We ran DFT (r2SCAN) on chlorine incorporated on the tellurium sublattice (site 5 of 5) in Se$_{2}$Te$_{5}$Zn$_{7}$ (Cm) (1 in 15) and found that its substitution energy is 0.91 eV.

We ran r2SCAN+D3(BJ) on Nb substituting for Ta in TiTaIr2 (P4/mmm) (1 in 8) and found that its substitution energy is 0.01 eV.